First-principles data

compound; system; theory; remark; BDE at 0 K [eV]
the gas-phase dissociation IrOBr3 → IrOBr2 + Br; -; r²SCAN-D4//ωB97X-D3(BJ); not checked against measurements; 1.95
gas-phase dissociation Bi(OMe) → Bi + OCH3; -; B2GP-PLYP-D3(BJ)//ωB97X-D3(BJ); not checked against measurements; 2.24
gas-phase dissociation Hf(NMe2)4 → Hf(NMe2)3 + NMe2; -; B2GP-PLYP-D3(BJ)//ωB97X-D3(BJ); not checked against measurements; 4.19
the gas-phase dissociation MoPhF5 → MoF5 + Ph; -; r²SCAN-D4//ωB97X-D3(BJ); not checked against measurements; 1.65
PbI2 → PbI + I (gas phase); -; r²SCAN-D4//ωB97X-D3(BJ); not checked against measurements; 2.35
the gas-phase dissociation CF3Br → CF2Br + F; -; r²SCAN-D4//ωB97X-D3(BJ); not checked against measurements; 5.05
the gas-phase dissociation dmamp → CH2NMe2 + Me2CO; parent molecule: 1-dimethylamino-2-methyl-2-propoxyl radical; PBE0-D3(BJ)//ωB97X-D3(BJ); not checked against measurements; -0.16
gas-phase dissociation GeH(vinyl) → Ge(vinyl) + H; -; r²SCAN-D4//ωB97X-D3(BJ); not checked against measurements; 2.85
the gas-phase dissociation PtCl2(CO) → PtCl2 + CO; -; r²SCAN-D4//ωB97X-D3(BJ); not checked against measurements; 1.77
gas-phase dissociation CH3C≡CH → CH3CC + H; parent molecule: propyne; B2GP-PLYP-D3(BJ)//ωB97X-D3(BJ); not checked against measurements; 5.74
gas-phase dissociation SnH3(vinyl) → SnH2(vinyl) + H; -; r²SCAN-D4//ωB97X-D3(BJ); not checked against measurements; 3.05
gas-phase BH2(OH2) fragmentation yielding BH2 and H2O; -; B2GP-PLYP-D3(BJ)//ωB97X-D3(BJ); "not checked against measurements; the neutral has a lower form"; 0.50
MoHF5 → MoF5 + H (gas phase); -; r²SCAN-D4//ωB97X-D3(BJ); not checked against measurements; 1.39
the gas-phase dissociation SiPhCl3 → SiPhCl2 + Cl; -; ωB97M-V//ωB97X-D3(BJ); not checked against measurements; 4.82
CCl3O → CCl3 + O (gas phase); parent molecule: trichloromethoxy radical; ωB97M-V//ωB97X-D3(BJ); not checked against measurements; 3.69
MoO(OH) → Mo(OH) + O (gas phase); -; B2GP-PLYP-D3(BJ)//ωB97X-D3(BJ); not checked against measurements; 6.84
gas-phase dissociation Ir(EtCp)(cod) → Ir(cod) + EtCp; cod: 1,5-cyclooctadiene; r²SCAN-D4//ωB97X-D3(BJ); not checked against measurements; 4.79
symmetric cleavage of gas-phase CH2FCH2F to give CH2F + CH2F; parent molecule: 1,2-difluoroethane; CCSD(T)//ωB97X-D3(BJ); not checked against measurements; 3.92
the gas-phase dissociation SiH2(OSiH3) → SiH2 + SiH3O; -; PBE0-D3(BJ)//ωB97X-D3(BJ); not checked against measurements; 4.50
gas-phase dissociation BMe → B + CH3; -; ωB97M-V//ωB97X-D3(BJ); not checked against measurements; 4.05
the gas-phase dissociation Mo(OH) → Mo + OH; -; B2GP-PLYP-D3(BJ)//ωB97X-D3(BJ); not checked against measurements; 3.65
gas-phase dissociation BCl(OMe) → BCl + OCH3; -; B2GP-PLYP-D3(BJ)//ωB97X-D3(BJ); not checked against measurements; 4.25
reaction HfS(g) → Hf(g) + S(g); -; CCSD(T)//ωB97X-D3(BJ); "not checked against measurements; includes a large, rough spin-orbit shift; an atom's spin-orbit lowering may be too small"; 6.03
gas-phase dissociation HfBr(NMe2)2 → Hf(NMe2)2 + Br; -; B2GP-PLYP-D3(BJ)//ωB97X-D3(BJ); not checked against measurements; 4.58
gas-phase dissociation InMe(OH) → In(OH) + CH3; -; PBE0-D3(BJ)//ωB97X-D3(BJ); not checked against measurements; 0.69
TaF3 → TaF2 + F (gas phase); -; r²SCAN-D4//ωB97X-D3(BJ); "not checked against measurements; a ground state's spin is unsure"; 6.47
ZrI2 → ZrI + I (gas phase); -; ωB97M-V//ωB97X-D3(BJ); "not checked against measurements; a ground state's spin is unsure"; 3.80
the gas-phase dissociation Si(NEtMe)(OMe)3 → Si(NEtMe)(OMe)2 + OCH3; -; B2GP-PLYP-D3(BJ)//ωB97X-D3(BJ); not checked against measurements; 5.25
gas-phase dissociation Cu(acac)(SMe2) → Cu(SMe2) + acac; acac: acetylacetonato; PBE0-D3(BJ)//ωB97X-D3(BJ); not checked against measurements; 4.06
the gas-phase dissociation CFClBr2 → CFClBr + Br; -; ωB97M-V//ωB97X-D3(BJ); not checked against measurements; 2.48
gas-phase dissociation HNsBu2 → CH3CHNHCH(CH3)CH2CH3 + C2H5; parent molecule: di-sec-butylamine; PBE0-D3(BJ)//ωB97X-D3(BJ); not checked against measurements; 3.14
Si(CF3)F2 → Si(CF3)F + F (gas phase); -; r²SCAN-D4//ωB97X-D3(BJ); not checked against measurements; 5.31